{"compound": "Al9Zn2Sr3", "space_group": "Immm", "method": "r2SCAN meta-GGA", "field gradient Vzz (Zn) [×10²¹ V/m²]": 1.43, "field gradient's asymmetry (Zn)": 0.79, "quadrupole coupling size (Zn) [MHz]": 4.23, "highest NQR line (Zn) [MHz]": 1.16}
{"compound": "InRh2La", "space_group": "P4/mmm", "method": "r2SCAN meta-GGA", "permittivity at 633 nm (ε1)": -1.7, "permittivity at 633 nm (ε2)": 17}
{"compound": "SnRbBr2Cl", "space_group": "I4/mcm", "method": "r²SCAN+rVV10", "energy above hull [meV/atom]": 57, "cohesive energy [eV/atom]": 3.12, "density [g/cm³]": 3.73, "formation energy with spin-orbit coupling [eV/atom]": -1.395}
{"compound": "Cs3TlS2O8", "space_group": "P-3m1", "method": "r2SCAN meta-GGA", "distance to the next valence band [eV]": 0.01}
{"compound": "Sn2CuMgLa", "space_group": "I-4m2", "method": "r2SCAN meta-GGA", "interband ε2 (0.5 eV)": 37, "interband ε2 (0.75 eV)": 25, "interband ε2 (1 eV)": 20, "interband ε2 (1.25 eV)": 21, "interband ε2 (1.5 eV)": 18, "interband ε2 (2 eV)": 22}
{"compound": "Mn2Co4GaAl", "space_group": "P4/mmm", "method": "r2SCAN meta-GGA", "unscreened plasma energy of free electrons [eV]": 2.79, "lowest plasmon [eV]": 17.13, "sunlight absorbed by an opaque piece [%]": 48, "daylight through a 10 nm film [%]": 22, "width of hyperbolic range [eV]": 0.00, "mean interband ε2 from 800 to 2500 nm": 27}
{"compound": "SrCuNpSe4", "space_group": "P21/m", "method": "HSE06 hybrid DFT", "calculated band gap [eV]": 0.00}
{"compound": "ScPdAg", "space_group": "Cmcm", "method": "r2SCAN meta-GGA", "mean Bader charge (Sc) [e]": 1.59, "mean Bader charge (Pd) [e]": -0.79, "mean Bader charge (Ag) [e]": -0.81}
{"compound": "Sc4GeAsSe2", "space_group": "P2/m", "method": "r2SCAN meta-GGA", "electrons per atom (filled shells, As 4s)": 1.6, "band centre from the Fermi level (filled shells, As 4s) [eV]": -11.53, "electrons per atom (filled shells, As 4p)": 4.1, "band centre from the Fermi level (filled shells, As 4p) [eV]": -3.34, "electrons per atom (filled shells, Se 4p)": 4.8, "band centre from the Fermi level (filled shells, Se 4p) [eV]": -4.69}
{"compound": "Nb3WCr8", "space_group": "P3m1", "method": "r2SCAN meta-GGA", "energy of formation [eV/atom]": 0.20}
{"compound": "AgPtPd2Ca4", "space_group": "R-3m", "method": "r2SCAN meta-GGA", "field gradient Vzz (Pd) [×10²¹ V/m²]": -0.29, "field gradient's asymmetry (Pd)": 0.00, "quadrupole coupling size (Pd) [MHz]": 4.68, "highest NQR line (Pd) [MHz]": 1.40, "field gradient Vzz (Ag) [×10²¹ V/m²]": -0.06, "field gradient's asymmetry (Ag)": 0.00}
{"compound": "Pt3Ni4", "space_group": "Immm", "method": "r2SCAN meta-GGA", "colour CIELAB (L*)": 87, "colour CIELAB (a*)": 0.00, "colour CIELAB (b*)": 4, "colour CIELAB (C*)": 4}
{"compound": "AlNaGe2O6", "space_group": "C2/c", "method": "r²SCAN shifted to the HSE06 gap", "refractive index at long wavelengths": 1.62, "electronic permittivity": 2.64, "refractive index at 589 nm": 1.64, "birefringence at long wavelengths": 0.012, "birefringence at 589 nm": 0.011, "Abbe number": 55}
{"compound": "AgSn", "space_group": "P21/m", "method": "r2SCAN meta-GGA", "permittivity at 633 nm (ε1)": -18, "permittivity at 633 nm (ε2)": 20}
{"compound": "Rh4BiGd3O14", "space_group": "R-3m", "method": "r2SCAN meta-GGA", "energy of formation [eV/atom]": -1.98}
{"compound": "RhCoZr6", "space_group": "I4/mmm", "method": "r2SCAN meta-GGA", "reflectance (450 nm) [%]": 53, "reflectance (550 nm) [%]": 58, "reflectance (633 nm) [%]": 62, "reflectance (650 nm) [%]": 62}